Simulation summary

B3LYP-D4/C-PCM with no outer waters gives the [NiCl(OH)(H2O)4] species in an aqueous medium (octahedral, triplet) a r(Ni–Cl) of 2.419 angstrom, a bond length R(Ni–OH) of 1.981 angstrom and a distance between nickel and the coordinated water oxygen of 2.142 angstrom.